First-principles data

Sc8PSe4S3 (space group R-3m, rhombohedral) was studied in r²SCAN, where its g(EF) equals 0.48 per eV per atom.
Within r²SCAN, La3MgGa2 (space group P-3m1, trigonal) is found to have an ε2 at 3 eV excluding the intraband (Drude) term of 11 and an ε2 at 5 eV excluding the intraband (Drude) term of 6.0.
TlCuScF6 (space group C2) was studied in r²SCAN, where its magnetic moment per atom equals 0.1 μB per atom.
TaNbO5 (space group Cc, monoclinic) was studied in r²SCAN, where its theoretical Eg equals 3.3 eV.
Within r²SCAN, SrPt2Si (space group P6_222, hexagonal) is found to have a formation energy of -1.1 eV/atom.
Within HSE06, Ca2FeSbO6 (space group I4/m, tetragonal) is found to have a maximum magnitude of the atomic-sphere moment μ(Fe) of 4.04 μ_B.
Ca3Zn6Ga5 (space group Pmmn, orthorhombic) was studied in r²SCAN, where its average QTAIM charge of Ca equals 1.36 e, its average QTAIM charge of Zn equals -0.26 e and its average QTAIM charge of Ga equals -0.51 e.
Sc6RhZn5 (space group Cmmm, orthorhombic) was studied in r²SCAN, where its mean atomic volume equals 18 Å³ per atom.
Within r²SCAN, NdHg2 (space group P6/mmm, hexagonal) is found to have a resistivity × MFP, worst axis of 17.2 ×10⁻¹⁶ Ω m².
Within HSE06, RbK2NaH4 (space group Cmcm, orthorhombic) is found to have a theoretical Eg of 4.3 eV.
KPuIrO6 (space group Imma, orthorhombic) was studied in r²SCAN+U, where its g(EF) equals 0.17 per eV per atom.
Within r²SCAN, SrMgGe (space group P4/nmm, tetragonal) is found to have a reflectivity (450 nm) of 56 %, a reflectivity (550 nm) of 52 %, a reflectivity (633 nm) of 47 % and a reflectivity (650 nm) of 47 %.
Within r²SCAN, Cs2NaRuOF5 (space group I4mm, tetragonal) is found to have a formation energy of -2.5 eV/atom.
Within r²SCAN, Sc2RuAl4Ge2 (space group I4/mmm, tetragonal) is found to have an occupation n_4s per Ge atom of 1.4, an EF-referenced center of mass of the occupied Ge 4s partial DOS of -8.74 eV, an occupation n_4p per Ge atom of 3.2 and an EF-referenced center of mass of the occupied Ge 4p partial DOS of -2.96 eV.
Within r²SCAN+rVV10, Cs2HgGaI3 (space group Immm, orthorhombic) is found to have a Hg 5d projected DOS at the Fermi level (states/eV per Hg atom) of 0.002, a Ga 4s projected DOS at the Fermi level (states/eV per Ga atom) of 0.029, a Ga 4p projected DOS at the Fermi level (states/eV per Ga atom) of 0.040 and an I 5p projected DOS at the Fermi level (states/eV per I atom) of 0.004.
Within r²SCAN, BaRhPdIn2 (space group P4/nmm) is found to have an average QTAIM charge of Ba of 1.28 e, an average QTAIM charge of Rh of -1.06 e, an average QTAIM charge of Pd of -0.77 e and an average QTAIM charge of In of 0.28 e.